Computed values

hybrid DFT (HSE06) predicts that Si_3≡Si• + F near the HfO₂/Si(001) interface (d = 0.7 Å into Si, interface 2: lower Si(001)/HfO₂) (remark: one site in one model; the passivant also bonds to other atoms) has a net spin magnetic moment in charge state 0 of 0.00 μB, a F–Si bond length, the shortest bond of the F atom, in charge state 0 of 1.717 angstrom and a net atomic charge on the F atom from IAO population analysis, charge state 0 of -0.50 e.

hybrid DFT (HSE06) gives a Si vacancy (V_Si) near the interface of SiO₂ with the polar basal faces of 4H-SiC (within the 4H-SiC layer, 1.3 Å from its C-polar (000-1) face adjoining SiO₂ at interface 2, site bonded to 4 C) (remark: one site in one model; the defect moves or rebonds away from this site) a net spin magnetic moment in charge state -1 of 1 μB, a d_min(C–C) across the vacancy, q = -1 of 1.56 angstrom and a Hirshfeld spin population of the most spin-polarized atom, C, charge state -1 of 0.47 μB.